1. 4H-SiC, S_C center, 4H polytype, C(h) site, q = +2, no phonon-carrier scattering, defect concentration 1×10²⁰ cm⁻³, T = 300 K, RTA: r²SCAN + T-matrix and Boltzmann transport (remark: this method missed its lab check on dopants that give free carriers; the defect's scattering is probably a little low) ν at 50% cumulative κL 3.8 THz, phonon mean free path (MFP) at which cumulative κ reaches 50% of the total 1000 nm
2. wurtzite ZnO [P6_3mc], Al_Zn center, +1 charge state, 1 × 10²⁰ defects per cm³, at 300 K within the relaxation time approximation, excluding scattering by free carriers: r²SCAN + T-matrix and Boltzmann transport (remark: this method missed its lab check on dopants that give free carriers; the defect's scattering is probably a little low) ν at 50% cumulative κL 2.0 THz, phonon mean free path (MFP) at which cumulative κ reaches 50% of the total 120 nm
3. alpha-Ga2O3 [R-3c], interstitial Fe, charge +2, 4 unpaired electrons, no free-carrier scattering, 1e20 defects/cm³, 300 K, relaxation-time approximation: PBEsol (partly with r²SCAN force constants) + T-matrix and Boltzmann transport (remark: the same calculation in r2SCAN missed its lab check on dopants that give free carriers; the defect's scattering is probably a little low; leaves out scattering by the defect's spin or reorientation) ν at 50% cumulative κL 2.2 THz, phonon mean free path (MFP) at which cumulative κ reaches 50% of the total 54 nm
4. C [Fd-3m], F on C's site, charge +2, 1 unpaired electron, no free-carrier scattering, 1e20 defects/cm³, 300 K, relaxation-time approximation: PBEsol (partly with r²SCAN force constants) + T-matrix and Boltzmann transport (remark: the same calculation in r2SCAN missed its lab check on dopants that give free carriers; leaves out scattering by the defect's spin or reorientation; from a small supercell, whose images affect the defect strongly; rough, as a distortion around the defect is nearly unstable; rough, as it relaxed to another structure than r2SCAN's; that move may be an artifact of one k-point) ν at 50% cumulative κL 6.8 THz, phonon mean free path (MFP) at which cumulative κ reaches 50% of the total 650 nm
5. wurtzite AlN, Pd_Al center, RTA at 300 K, 1×10^20 uncharged defects per cm³, each with 3 unpaired electrons: PBEsol (partly with r²SCAN force constants) + T-matrix and Boltzmann transport (remark: the same calculation in r2SCAN missed its lab check; leaves out scattering by the defect's spin or reorientation) ν at 50% cumulative κL 6.0 THz, phonon mean free path (MFP) at which cumulative κ reaches 50% of the total 66 nm
6. c-BN, Fe_i center, +2 charge state, 1 × 10²⁰ defects per cm³, at 300 K within the relaxation time approximation, excluding scattering by free carriers: r²SCAN + T-matrix and Boltzmann transport (remark: this method missed its lab check on dopants that give free carriers; the defect's scattering is probably a little low; rough, as a distortion around the defect is nearly unstable) ν at 50% cumulative κL 10 THz, phonon mean free path (MFP) at which cumulative κ reaches 50% of the total 50 nm
7. zinc-blende BP [F-43m], interstitial Al, charge +3, no free-carrier scattering, 1e20 defects/cm³, 300 K, relaxation-time approximation: HSE06 (partly with r²SCAN force constants) + T-matrix and Boltzmann transport (remark: the same calculation in r2SCAN missed its lab check on dopants that give free carriers; from a small supercell, whose images affect the defect strongly) ν at 50% cumulative κL 3.8 THz, phonon mean free path (MFP) at which cumulative κ reaches 50% of the total 910 nm
8. diamond-cubic Ge [Fd-3m], Pb on Ge's site, neutral, 1e20 defects/cm³, 300 K, relaxation-time approximation: PBEsol (partly with r²SCAN force constants) + T-matrix and Boltzmann transport (remark: the same calculation in r2SCAN missed its lab check; the host's gap nearly or wholly closes in this functional) ν at 50% cumulative κL 0.95 THz, phonon mean free path (MFP) at which cumulative κ reaches 50% of the total 560 nm